methylated a-SiO2 (SiOCH model) with 2.8 Si-CH3 and 1.4 OH per nm², reaction O-H* + Ru(EtCp)2 → O-Ru(EtCp)* + EtCpH (Ru(EtCp)2 = bis(ethylcyclopentadienyl)ruthenium) at a full inhibitor layer of butylphosphonic acid (bound by BuPO3H2 + OH* → PC4H10O3* + H2O; 0.7 per nm²), 1.45 nm² of surface per supercell; optB88-vdW//r2SCAN+rVV10 (remark: not checked against measurements; one patch of a glass that a learned potential made; the slab may have a lower form); saddle-point energy relative to the isolated reactants 1.33 eV; transition-state energy relative to the adsorbed state 2.49 eV; increase in TS energy caused by the inhibitor, relative to the uninhibited surface, each at its best site 0.52 eV; reaction energy to the adsorbed products, relative to the separated reactants 0.50 eV; overall reaction energy, separated reactants to separated products 2.02 eV